{"compound": "ferroelectric orthorhombic hafnium oxide", "method": "MS2", "remark": "doubtful: it includes the strain energy of another functional's geometry", "energy relative to the fluorite phase [meV/atom]": -59.70}
{"compound": "tetragonal zirconia", "method": "LDA", "energy relative to the fluorite phase [meV/atom]": -13.89}